{"formula": "CoCu2", "sg": "P-3m1", "xc": "r²SCAN", "formation energy per atom [eV/atom]": 0.0}
{"formula": "gadolinium arsenate (GdAsO4)", "sg": "Cmcm", "xc": "GGA-PBE", "formation energy per atom [eV/atom]": -2.3}